With scalar-relativistic LDA, we obtain for the isolated neutral Ru–La diatomic system (ΔE = E_pair − ΣE_atom, lowest electronic state identified) (remark: not checked against measurements) an interatomic potential energy U(r) at r = 1.4 Å of 25.88 eV, an interatomic potential energy U(r) at r = 1.5 Å of 11.42 eV, an interatomic potential energy U(r) at r = 1.6 Å of 2.490 eV, an interatomic potential energy U(r) at r = 1.8 Å of -5.931 eV and an interatomic potential energy U(r) at r = 2 Å of -8.061 eV.

Calculations on an O atom (bonded to 2 In and 1 Ga; 2.94 Å from the defect) at an O vacancy (charge 0; the missing O was bonded to 1 In and 3 Zn; nearest metals Zn at 1.6 Å, Zn at 1.8 Å, In at 1.9 Å, Zn at 2.5 Å and Ga at 3.3 Å) in amorphous InGaZnO4 with r²SCAN (remark: such values missed their lab check; a learned potential made the glass) yield an electric quadrupole coupling constant C_Q of the O-17 nucleus of 4.75 MHz and a ηQ of 0.65.

With HSE, we obtain for Si on Ga's site next to interstitial O in β-Ga2O3 [C2/m] (charge 0, spin 1/2, on the Ga site with 4 O at a mean 1.84 Å, about C1 symmetry, nucleus: O with 1 Si at 1.76 Å, 2 Ga at 1.92 to 2.02 Å and 1 O at 2.01 Å, 2.01 Å from the atom with the most spin) (remark: this charge is never the stable one) a smallest-magnitude principal value of the ¹⁷O hyperfine tensor of -14.0 MHz, a ¹⁷O HFC principal value Aii (second largest in magnitude) of -14.2 MHz, a ¹⁷O principal hyperfine coupling constant (largest in magnitude) of -147 MHz and a core spin-polarisation contribution to A_iso(¹⁷O) of 37.7 MHz.

Calculations on the reaction Ru(cymene)(chd) → Ru(cymene)* + chd* (Ru(cymene)(chd) = (1,3-cyclohexadiene)(p-cymene)ruthenium) at a full inhibitor layer of (dimethylamino)trimethylsilane (bound by SiMe3(NMe2) → SiC5H14N* + ½ H2; 1.9 per nm²), less one molecule per cell, on clean Ru(0001) surface (supercell area 1.57 nm², p_gas = 10 Pa) with transition-state theory on optB88-vdW//r²SCAN+rVV10 (remark: not checked against measurements; a spectator ligand has slipped on or left its metal; an unconfirmed saddle; with estimated vibrations) yield an Arrhenius activation energy of the reaction from the adsorbed state at 250 °C of 1.15 eV, a log k (base 10, k in s⁻¹) for the surface reaction from the adsorbed state at 250 °C of 2.0, a log10 of the back-reaction rate constant in s⁻¹ at 250 °C of 4.5 and a log10 of the site-normalised forward rate (s⁻¹) at 250 °C, reverse step neglected of 2.0.

With CCSD(T)//PBE0-D3(BJ), we obtain for the gas-phase reaction GeEt4 + NH3 → GeEt3(NH2) + C2H6 (remark: not checked against measurements; the barrier from the reactants' complex may be much higher) an apparent enthalpy barrier of the single step at 298 K, relative to infinitely separated reactants of 238.7 kJ mol⁻¹.

With rev-vdW-DF2, we obtain for Ti(CH3CH(CH2)CH3)(CH3)Cl2(ads) on Al3Ti(110) (Al termination) a longest intra-adsorbate Ti-Cl bond length of 2.44 Å.

Calculations on an O atom (bonded to 3 Ga; 2.78 Å from the defect) (the lower in coupling of 2 such) at an O vacancy holding one H (charge +1; as H on metal; the missing O was bonded to 2 Ga and 1 Zn; nearest metals Ga at 1.9 Å, Ga at 2.0 Å, Ga at 3.2 Å, Ga at 3.3 Å and Zn at 3.5 Å) in amorphous Ga-Zn oxide (Ga:Zn = 5:1) with r²SCAN (remark: such values missed their lab check; a learned potential made the glass) yield an electric quadrupole coupling constant C_Q of the O-17 nucleus of 3.61 MHz and a ηQ of 0.79.

With rev-vdW-DF2 with HSE06 band edges, we obtain for a B dopant on an Al site in monoclinic Al7GaN8 [#8] (ordered alloy, 4b site with 4 N nearest neighbors at an average distance of 1.89 Å, chemical potentials set to those of the pure elements) (remark: not checked against measurements) a formation energy with the Fermi level at midgap of 2.06 eV and a most stable charge state with the Fermi level at midgap of 0.00 e.

Calculations on hexagonal ZnO [#186] (wurtzite phase, under pure shear stress on the (10-11) plane in the [-12-10] direction) with GGA-PBEsol yield a true shear stress at a shear strain of 1.4% of 0.54 GPa, a true shear stress at a shear strain of 3.5% of 1.35 GPa, a true shear stress at a shear strain of 7% of 2.67 GPa, a true shear stress at a shear strain of 10.5% of 3.94 GPa, a true shear stress at a shear strain of 14% of 5.10 GPa and a true shear stress at a shear strain of 17.5% of 6.15 GPa.

Calculations on a shorted metal-ferroelectric-metal structure of Pca2_1 Hf0.5Zr0.5O2(001) with Ti-terminated TiN(111) as top and bottom electrodes (8 cation planes thick, ordered alloy, rock-salt TiN strained to fit the film, abrupt single-domain model, polarization counted from cubic fluorite, with 1 O added for each outermost cation at its top interface, polarized away from the top interface) with PBEsol with a finer k-mesh on r²SCAN+rVV10 geometries (remark: not checked against measurements; the film became distorted at an interface; the reference film became distorted at an interface; includes any change in the interface's reconstruction) yield a relative formation energy ΔEf (stoichiometric interface as zero, O2 reservoir at 0 K, uncorrected) of -4.82 eV per O added.

With binary-encounter-Bethe (BEB) theory on Hartree-Fock orbitals with an ωB97M-V threshold, we obtain for gaseous MoCl4I (name: tetrachloroiodomolybdenum) (remark: not checked against measurements; its ionization threshold is unsure; Hartree-Fock's electronic state may differ from DFT's) a ⟨σ_ion v⟩ for Maxwellian electrons at kT_e = 2 eV of 4.3e-16 m³/s, a ⟨σ_ion v⟩ for Maxwellian electrons at kT_e = 3 eV of 3.9e-15 m³/s, a ⟨σ_ion v⟩ for Maxwellian electrons at kT_e = 5 eV of 2.7e-14 m³/s and a ⟨σ_ion v⟩ for Maxwellian electrons at kT_e = 10 eV of 1.4e-13 m³/s.

With transition-state theory on CCSD(T)//PBE0-D3(BJ), we obtain for the gas-phase reaction GaH3 → GaH + H2 (remark: not checked against measurements) a log10(k∞/s⁻¹) at 200 °C of -11.5, a log10(k∞/s⁻¹) at 300 °C of -7.0 and a log10(k∞/s⁻¹) at 400 °C of -3.8.

Calculations on the reaction Zn(C2H5)(acac)* → Zn(acac)* + C2H5* on Ir(111) (acac: acetylacetonate) with rev-vdW-DF2 (remark: this method missed its lab check) yield an intrinsic activation energy of the surface step, from the adsorbed reactant of 0.10 eV and an Ea,app (from the gas-phase reactant) of -2.46 eV.

With CCSD(T)//PBE0-D3(BJ), we obtain for the gas-phase reaction Ru(allyl)2(CO)2 + H2 → Ru(allyl)H(CO)2 + propene (remark: not checked against measurements) a heat of reaction at 298 K (ΔH, negative if exothermic) of 36.7 kJ mol⁻¹.

With LAK, we obtain for LiPd2Sn [Fm-3m] (r2SCAN structure) (remark: the lattice has imaginary phonons at 295 K in one or more functionals) a ρ₀λ product (constant mean free path approximation) of 8.27 ×10⁻¹⁶ Ω m².

With r²SCAN+rVV10, we obtain for single Li atom on S-deficient freestanding monolayer 1T-ZrS2, with a closest pair of S atoms removed from the top and bottom surfaces (adatom at its binding site) (remark: the spin state depends on the k-mesh) a μ_Li (Hirshfeld) of 0.00 μ_B and a total magnetic moment of 1 μ_B.